Calculated properties

Compound	Space group	System	Functional	Remark	Result
Ni2GeSi	Pmm2	(110) facet, 6.9 Å film	GGA-PBE	-	density of states within about 0.2 eV of the Fermi level 0.374 states/eV per atom
VNbO4	I-4m2	-	GGA-PBE	-	density of states within about 0.2 eV of the Fermi level 0.512 states/eV per atom; spin polarisation near the Fermi level 88.84 %; largest spin moment on one atom 1.711 μB
CoAg2Cu	C2/m	(010) facet, 5.4 Å film	PW91	-	density of states within about 0.2 eV of the Fermi level 0.927 states/eV per atom; spin polarisation near the Fermi level -60.51 %; largest spin moment on one atom 1.870 μB
Ta2WCN2	Amm2	(010) facet, 4.6 Å film	GGA-PBEsol	-	density of states within about 0.2 eV of the Fermi level 0.968 states/eV per atom
MoCrSi2	P21	(001) facet, 4.7 Å film	GGA-PBEsol	doubtful	density of states within about 0.2 eV of the Fermi level 0.846 states/eV per atom
Be2Cr	P63/mmc	(10-10) surface, 3.6 Å film	GGA-PBE	doubtful	density of states within about 0.2 eV of the Fermi level 0.672 states/eV per atom
Ag	-	(001)-oriented film, about 8 Å thick, with Pd for the outermost Ag	GGA-PBEsol	doubtful	density of states within about 0.2 eV of the Fermi level 0.558 states/eV per atom
alpha-Co	P63/mmc	(0001) facet, 7.9 Å film	DFT-LDA	-	density of states within about 0.2 eV of the Fermi level 0.944 states/eV per atom; spin polarisation near the Fermi level -63.47 %; largest spin moment on one atom 1.636 μB
Hf4PdCd	C2/m	-	r²SCAN	-	density of states within about 0.2 eV of the Fermi level 0.449 states/eV per atom
Ca3Sr	Pm-3m	(111) facet, 12.9 Å film	DFT-LDA	doubtful	density of states within about 0.2 eV of the Fermi level 1.261 states/eV per atom
AuGa	Pnma	-	GGA-PBE	-	density of states within about 0.2 eV of the Fermi level 0.227 states/eV per atom
HfTaSSe3	Cm	-	PBE+D3(BJ)	-	density of states within about 0.2 eV of the Fermi level 0.337 states/eV per atom
NiSi2	-	(111) film, about 9 Å thick, with Pt for the outermost Si	DFT-LDA	-	density of states within about 0.2 eV of the Fermi level 0.439 states/eV per atom
rock-salt AlAs	-	(001) facet, 8.0 Å film	GGA-PBE	-	density of states within about 0.2 eV of the Fermi level 0.543 states/eV per atom
Co2B	I4/mcm	(101) facet, 4.8 Å film	GGA-PBEsol	-	density of states within about 0.2 eV of the Fermi level 1.284 states/eV per atom; spin polarisation near the Fermi level -64.94 %; largest spin moment on one atom 1.204 μB
TiSi	Cmmm	(100) facet, 5.4 Å film	GGA-PBE	doubtful	density of states within about 0.2 eV of the Fermi level 0.866 states/eV per atom
Ta2O5	-	(010)-oriented film, about 13 Å thick, with S for the outermost O	GGA-PBE	-	density of states within about 0.2 eV of the Fermi level 0.541 states/eV per atom
CuAl4	Immm	-	GGA-PBE	-	density of states within about 0.2 eV of the Fermi level 0.402 states/eV per atom
GeGa2Te4	R3m	two-dimensional structure, 2 layers	DFT-LDA	doubtful: the k-mesh, or the interpolation on it, may be too coarse	density of states within about 0.2 eV of the Fermi level 0.236 states/eV per atom
C40 TaSi2	-	(0001) facet, 6.6 Å film	GGA-PBE	-	density of states within about 0.2 eV of the Fermi level 0.815 states/eV per atom
NbSnSe2Te2	P2/m	two-dimensional structure, 1 layer	rev-vdW-DF2	-	density of states within about 0.2 eV of the Fermi level 0.397 states/eV per atom
rock-salt NbC	Fm-3m	(001) facet, 4.4 Å film	GGA-PBE	-	density of states within about 0.2 eV of the Fermi level 0.357 states/eV per atom
Ti2ZrCN2	I4/mmm	(110) facet, 6.6 Å film	r²SCAN	-	density of states within about 0.2 eV of the Fermi level 0.274 states/eV per atom
MoP2	Cmc21	-	revPBE	-	density of states within about 0.2 eV of the Fermi level 0.166 states/eV per atom